DFT results

According to r2SCAN with HSE06 band edges, ordered Ge0.3125Si0.6875 (#8) has a Fermi-level limit for hole doping measured upward from the top of the valence band of -1.53 eV and a depth of the n-type pinning level below EC of -0.93 eV.

According to DD-RSH-CAM, the La_Sr defect in SrLaGa3O7 (#35) has an ε(+1/-1) − Ev of 6.31 eV and an Ec − ε(+1/-1) of 0.47 eV.

At the HSE06 level, the (101) surface plane of In6S7 (#11) (terminated by a half-occupied layer of In, with S beneath, from the bulk band edges) shows a valence band maximum below the vacuum level of 5.2 eV.

According to r²SCAN, the (11-20) surface plane of Cu3TeS3Cl (#160) (CuTeSCl-terminated, with Cu beneath) has a work function Φ of 5.5 eV.

At the r2SCAN+rVV10 with HSE06 band edges level, the V_Sc defect in BaCuScTe2Se (#63) (in the growth that favours it most) (remark: further charges may be stable) shows a formation energy (EF = Eg/2) of 1.49 eV.

At the r2SCAN with HSE06 band edges level, the Li_Zn defect in SrCaZnP2 (#36) (in the growth that favours it most) shows a formation energy (EF = Eg/2) of 0.23 eV.

At the r²SCAN level, a random alloy of BaSi0.25Ge0.75O3 (#19) shows a ΔHf of -2.7 eV atom⁻¹.

At the r²SCAN level, the (10-10) surface plane of ordered Hf0.5Ti0.5As (#186) (terminated by As (out of HfTiAs), with HfTi (out of HfTiAs) and 2 As beneath) shows a specific surface energy of 1.2 J m⁻².

At the r2SCAN+U level, a random alloy of Ni2.167Zn0.833V2O8 (Cmce) shows a heat of mixing of 0.4 meV atom⁻¹, a symmetric Margules parameter W of 0.008 eV per shared site, a mass density of 4.87 g cm⁻³ and a relative volume of mixing ΔV_mix/V_Vegard of 0.0 %.

At the r²SCAN level, the (10-11) surface plane of Co4GaGe3 (#146) (Co-terminated, with Ge beneath) shows a surface energy averaged over both terminations of 1.41 J m⁻² and a directionally averaged mean tensile surface stress f of 3.3 N/m.

At the r2SCAN+rVV10 level, the (310) surface plane of Sc5Sb4Te (#87) (Sc5Sb4Te-terminated, with Sc5Sb4Te beneath) shows an outward relaxation of surface Sc atoms relative to the slab center of -0.19 Å, an outward relaxation of surface Sb atoms relative to the slab center of 0.16 Å and an outward relaxation of surface Te atoms relative to the slab center of 0.15 Å.

At the HSE06 level, the V_O defect in Li8TaNb7O24 (#146) (site 9b at 0.02 0.67 0.22) (remark: further charges may be stable) shows an ε(+2/+1) − Ev of 3.99 eV, an Ec − ε(+2/+1) of 1.14 eV, an ε(+1/0) − Ev of 4.54 eV and an Ec − ε(+1/0) of 0.59 eV.

At the HSE06 level, the Ta_Zr defect in Th3P4-type Zr3N4 shows an ε(+1/0) − Ev of 1.56 eV and an Ec − ε(+1/0) of 0.00 eV.

At the r2SCAN with HSE06 band edges level, the Sb_Ge defect in Ca2GeSiN4 (#82) (remark: further charges may be stable) shows a ZPL (h⁺ capture at q = -1) of 2.88 eV, a reorganization energy for hole capture by the q = -1 defect of 0.90 eV, an average phonon energy for hole capture in charge state -1 of 59 meV, a lower bound on the Huang–Rhys factor S for hole capture in charge state -1 of 15.4, a classical barrier height Eb for nonradiative h⁺ capture at q = -1 of 1.08 eV and a photoluminescence peak energy for radiative recombination of a valence-band hole with the defect in charge state -1 of 1.98 eV.

According to PBE0, Hf_Al-C_Al in alpha-Al2O3 (#167) (remark: C_Al–Hf_Al(0) has rearranged away from the named sites) has an Eb for (C_Al–Hf_Al)⁰ formed from C_Al⁻¹ + Hf_Al⁺¹ (energy cost of separating the pair) of 1.98 eV.

At the r²SCAN level, Be on Ga's site next to Be on Ga's site in beta-Ga2O3 (C2/m) (remark: the host may rearrange around Be_Ga–Be_Ga(+2)) shows an Eb for (Be_Ga–Be_Ga)⁺² formed from Be_Ga⁺¹ + Be_Ga⁺¹ (energy cost of separating the pair) of -0.01 eV.

At the r²SCAN level, the (101) surface plane of TbRh2Si2 (#139) (terminated by a half-occupied layer of Tb, with Rh beneath) shows an outward relaxation of surface Tb atoms relative to the slab center of -0.25 Å.

At the HSE06 level, the (101) surface plane of AgCuIn2Se4 (#82) (Se-terminated, with In, Se and In beneath, from the bulk band edges) shows an E_vac − E_CBM of 5.0 eV.

According to HSE06, V_Zn-V_Zn in InGaZnO4 (#10) (an ordered alloy) (remark: v_Zn–v_Zn(0) can rearrange into a lower defect; v_Zn–v_Zn can rearrange into a lower defect; the host may rearrange around v_Zn(+1); a lower state of v_Zn(+1) may be missing) has an Eb for (V_Zn–V_Zn)⁰ formed from V_Zn⁻¹ + V_Zn⁺¹ (energy cost of separating the pair) of 1.90 eV.

According to r2SCAN+rVV10, the (110) surface of RbPSe6 (Pca21) (ending in RbSe over 2 Se) has a calculated surface band gap of 0.82 eV.

According to r²SCAN, the (10-1) surface of Y2Bi2O7 (P21) (ending in O over Bi, from the bulk band edges) has a valence band maximum below the vacuum level of 5.3 eV.

At the HSE06 level, As hopping between interstitial positions in bulk 2H-WSe2 (charge state +1, unpaired electrons: 2) (remark: r2SCAN's barrier changed by -0.17 eV from the smaller supercell to the larger, so it may not be converged in the cell's size) shows a migration energy for two-dimensional diffusion in the (0 0 1) plane of 0.25 eV.

According to r²SCAN, the (110) surface plane of YBiO4 (#15) (O-terminated, with Y beneath) has an outward relaxation of surface O atoms relative to the slab center of 0.12 Å.

According to HSE06, the (001) surface plane of HfVO4 (#12) (O-terminated, with O and HfV beneath, from the bulk band edges) has an E_vac − E_CBM of 4.0 eV.